Computed values

HSE06 on r²SCAN geometries predicts that an O atom (bonded to 2 Ga and 1 Zn; 3.90 Å from the defect) at interstitial H (charge -1; as H on metal; nearest metals Zn at 1.6 Å, In at 2.1 Å, Zn at 2.1 Å, Ga at 3.0 Å and In at 3.2 Å) in amorphous InGaZnO4 of low density (4.75 g/cm³) (remark: such values missed their lab check; a learned potential made the glass; usually not the lowest form at this charge) has a ¹⁷O NMR quadrupolar coupling parameter C_Q of 5.03 MHz.